NbAl3 (I4/mmm), D022 structure, in biaxial tension in (001), equal strains in the plane, free along its normal | DFT (r2SCAN) | in-plane normal stress (along [100], at the highest stress, positive in tension): 23.5 GPa | in-plane normal stress (perpendicular to [100] in the plane, at the highest stress, positive in tension): 23.5 GPa | shortest Nb-Al distance (among the unstrained crystal's neighbours, at the highest stress): 2.96 Å | longest Nb-Al distance (among the unstrained crystal's neighbours, at the highest stress): 3.09 Å | shortest Al-Al distance (among the unstrained crystal's neighbours, at the highest stress): 2.96 Å | longest Al-Al distance (among the unstrained crystal's neighbours, at the highest stress): 3.09 Å